{"compound": "monoclinic In2SeS", "space_group": "C2/m", "method": "LDA", "remark": "doubtful: it includes the strain energy of another functional's geometry", "formation energy per atom [eV atom⁻¹]": -0.53}